DFT results

Crystal; Space group; System; Functional; Remark; Result
post-reaction complex in the gas-phase reaction of Si(CH3)3(OCH3) with HOSiH2OSiH2OH to give Si(CH3)3(OSiH2OSiH2OH) and CH3OH; -; "singlet; second reactant: a molecular model of a pair of neighbouring silanols; surface modeled: silica"; PBE0-D3(BJ)//ωB97X-D3(BJ); not checked against measurements; enthalpy at 298 K relative to the separated reactants -68.3 kJ/mol
clean W(110); -; "reaction HfCl4 → HfCl3* + Cl* at a full inhibitor layer of isopropanol (bound by iPrOH → C3H7O* + ½ H2; 4.0 per nm²), less one molecule per cell,, 1.48 nm² cell, gas at 10 Pa"; transition-state theory on optB88-vdW//r²SCAN+rVV10; "not checked against measurements; an unconfirmed saddle; with estimated vibrations"; "log10 of the reverse rate constant in s⁻¹ (250 °C) 12.3; log10 of the reaction probability per collision (250 °C) 0.0"
tetragonal CaZn2Al2; I4/mmm; r2SCAN structure; DFT (r2SCAN); -; mean Fermi velocity 9.70 ×10⁵ m/s
NMe3 adsorbed on bare TiN(100); -; coverage 0.86 per nm², intact; r²SCAN+rVV10; -; "net Bader charge on the adsorbate -0.02 e; work function change on adsorption -0.57 eV"